Simulation summary

Mg₂Ti₃O₈ (space group C2/m) was studied in r2SCANh, where its formation enthalpy equals -3.2 eV/atom. Within r2SCAN, Mg₃Al₄C₄Se (space group R-3m) is found to have a V/N of 13 Å³ per atom. CsZnInTe₃ (space group C2/c) (temperature: 300) was studied in Boltzmann equation in PET-MAD, on a structure that the potential relaxed and DFT didn't, where its wave-like tunneling fraction of κL at 300 K from the Boltzmann transport equation with a machine learning potential equals 32.22 %, its Γ_4ph/Γ_total of heat-carrying modes (300 K, BTE, ML potential) equals 15.1 %, its mean free path above which phonons carry half of the heat at 300 K (Boltzmann transport, machine-learned potential) equals 14.9 nm, its a-axis lattice thermal conductivity at 300 K (BTE, machine-learned potential) equals 0.53 W m⁻¹ K⁻¹, its b-axis lattice thermal conductivity at 300 K (machine-learned interatomic potential, phonon BTE) equals 0.53 W m⁻¹ K⁻¹ and its MLIP-based BTE lattice thermal conductivity along c at 300 K equals 0.26 W m⁻¹ K⁻¹. Cs2CoTeO6 (space group P-3m1) (temperature: 300) was studied in HSE06, where its 4ph share of the total scattering rate of heat-carrying phonons at 300 K (HSE06 phonon BTE) equals 15.8 % and its phonon mean free path at which the normalized cumulative κL reaches 0.5 (BTE with HSE06, T = 300 K) equals 13.6 nm. KMo3Te3 (space group P63/m) was studied in r2SCAN+rVV10, where its shear elastic modulus equals 23 GPa and its elastic modulus (E) equals 56 GPa. Within HSE06+D3, GeSe (germanium monoselenide) (space group Cmc2₁) (remark: with a line 93% as strong at 186 cm⁻¹) is found to have a position of the strongest Raman peak (HSE06) of 66 1/cm. SrSn₄Te₅ (space group I4) (temperature: 300) was studied in derived from AMSET without the carriers' screening of phonons (r2SCAN's bands fitted to HSE06's, with spin-orbit coupling), and from the phonons' Boltzmann equation (r2SCAN+rVV10), where its dimensionless figure of merit at 600 K, optimized over hole concentration, with the phonon thermal conductivity scaled from 300 K equals 1.80. Lu3HfN4 (space group Cmmm) was studied in r2SCAN, where its V/N equals 13 Å³ per atom. Ga2S3 (space group R-3m) was studied in HSE06, where its HSE06 hole complexity factor equals 13.5, its smallest eigenvalue of the HSE06 hole effective mass tensor equals 0.31 m_e, its largest eigenvalue of the HSE06 hole effective mass tensor equals 2.83 m_e, its smallest HSE06 direct gap between the top two valence bands near the band edge equals 0.10 eV, its assured p-type complexity factor at the HSE06 level equals 10.7 and its assured DOS mass md* for holes from HSE06 equals 3.33 m_e. Within r2SCAN, Al2Ti2GeO9 (space group R-3c) is found to have a density of 4.68 g/cm³, a decomposition energy (negative if stable) of 111 meV atom⁻¹ and a cohesive energy of 6.16 eV/atom. SrNb₂O₄ (space group Pbcm) was studied in r2SCAN, where its calculated energy band gap equals 1.3 eV. CaTiAu₂Sn₂ (space group I-42d) was studied in r2SCAN, where its shear elastic modulus equals 43 GPa and its elastic modulus (E) equals 110 GPa. Mg₃In₃Ge₂ (space group P6₃/mcm) was studied in r2SCAN, where its V/N equals 22 Å³ per atom. TiOTe (space group P2₁3) was studied in Meep, on r2SCAN+U with the gap of HSE06, where its wire-grid extinction ratio (ER) at λ = 365 nm equals 50.0 dB and its transmittance of the wire-grid polariser at a wavelength of 365 nm equals 60 %. When Hg2WO4 (phase not stated) is measured, the formation enthalpy is -958 kJ/mol (298 K). Within HSE06, Hg₂WO₄ (mercury(I) tungstate) (space group P2₁/c) is found to have a formation enthalpy of -1.3 eV/atom. Within r2SCAN, the (331) surface of HfTa₈MoGa₂ (space group Cccm) is found to have a vacuum work function of 4.0 eV. Within HSE06, PtSiS (space group Pca21) is found to have a calculated direct gap Eg^dir of 2.41 eV, a calculated SOC-corrected band gap of 1.89 eV, a density of 8.79 g/cm³ and a decomposition energy (negative if stable) of -53 meV atom⁻¹. ZnIn₆SbO₁₂ (space group R-3) was studied in r2SCAN, where its density equals 6.82 g/cm³, its decomposition energy (negative if stable) equals 89 meV atom⁻¹, its cohesive energy equals 4.32 eV/atom and its density of states at the Fermi energy equals 0.06 per eV per atom. The (11-20) surface of MgZn₇O₈ (space group P3m1) was studied in r2SCAN, where its surface formation energy equals 1.2 J/m2. Within r2SCAN, K2BaBeI6 (space group Cmc21) is found to have a V/N of 45 Å³ per atom. ZrNbSn (space group I4/mmm) was studied in r2SCAN, where its formation enthalpy equals -0.5 eV/atom. As measured, SiO2 (cristobalite) has a cohesive energy of 1845 kJ/mol, or 6.3739 eV per atom. As measured, SiO2 (hexagonal quartz-like) has a density of 2.65 g/cm³. SiO2 (space group C2) was studied in r2SCAN, where its density equals 2.23 g/cm³, its decomposition energy (negative if stable) equals 9 meV atom⁻¹ and its cohesive energy equals 6.46 eV/atom. Within r2SCAN, YThH₄ (space group P4/mmm) is found to have a magnetization M of 0.0 μB per atom. Within G0W0@r2SCAN, with spin-orbit coupling where it matters, at 300 K, Ga7AlSb4As4 (space group Pm) is found to have a p-type DOS effective mass md* at the G₀W₀ level of 0.27 m_e. Rb₂Mg₂Zn₃Sb₄ (space group Cmcm) (temperature: 300) was studied in Boltzmann equation in PET-MAD, on a structure that the potential relaxed and DFT didn't, where its average κL at 300 K (MLIP, BTE) equals 1.20 W m⁻¹ K⁻¹, its κL,avg (300 K, isotopically pure, BTE, MLIP) equals 1.21 W m⁻¹ K⁻¹, its average fractional linewidth Γ/ω at T = 300 K from the phonon BTE with an ML potential equals 2.70 %, its wave-like tunneling fraction of κL at 300 K from the Boltzmann transport equation with a machine learning potential equals 13.00 %, its Γ_4ph/Γ_total of heat-carrying modes (300 K, BTE, ML potential) equals 14.0 % and its mean free path above which phonons carry half of the heat at 300 K (Boltzmann transport, machine-learned potential) equals 22.1 nm. The (110) surface of Sr4Ta3VO12 (space group Im-3m) was studied in r2SCAN, where its surface formation energy equals 1.4 J/m2. The (10-11) surface of SnGe₂O₆ (space group P-31m) was studied in r2SCAN, where its surface formation energy equals 1.3 J/m2. Within r2SCAN, TbScSe2 (space group R-3m) is found to have a density of 6.77 g/cm³, a decomposition energy (negative if stable) of 27 meV atom⁻¹ and a density of states at the Fermi energy of 0.50 per eV per atom. Sr4Ru3O10 (space group Cmce) was studied in r2SCAN, where its formation enthalpy equals -2.2 eV/atom. Within HSE06, Be₃AlPSe₃ (space group Pmc2₁) is found to have a formation enthalpy of -0.8 eV/atom. Within AMSET without the carriers' screening of phonons (r2SCAN's bands fitted to HSE06's, with spin-orbit coupling), K4ZnGa12P10 (space group I-43m) (temperature: 600, bands: hse06, carriers: electrons, doping: 19) is found to have an electron mobility at 600 K (AMSET) of 82 cm²/Vs, an AMSET-calculated n-type mobility at 600 K along the axis with the second-highest mobility of 82 cm²/Vs, a Fröhlich scattering fraction for electrons in the impurity-free crystal at 600 K of 98 %, an electron POP scattering rate at 600 K (undoped crystal) of 56.6 per ps, an electron mobility at n = 10¹⁹ cm⁻³ and 600 K (AMSET) of 65 cm²/Vs and a σ (AMSET, ne = 10¹⁹ cm⁻³, T = 600 K) of 104 S/cm. Nb₅Si₃ (pentaniobium trisilicide) (space group I4/mcm) was studied in r2SCAN, where its relative spread of the superconducting gap over the Fermi surface (r2SCAN, with any SOC correction) equals 28 %, its clean-limit London penetration depth (r2SCAN, with any spin-orbit correction) equals 80 nm, its ξ0 (clean limit, r2SCAN + any SOC correction) equals 218 nm, its electron–phonon coupling constant times mean square phonon energy (r2SCAN, including any spin–orbit correction) equals 302 meV² and its ω_log (r2SCAN, with any SOC correction) equals 21.8 meV.